Simulation summary

crystal	space group	theory	formation energy [eV/atom]	lab value
tetragonal NaAgGa₂Te₄	I4̄, tetragonal	r2SCAN	-0.51	-
hexagonal K₂O (dipotassium monoxide)	P6̄2m, hexagonal	r2SCAN	-1.12	K2O (Fm-3m): formation enthalpy -361.5 kJ/mol (298 K)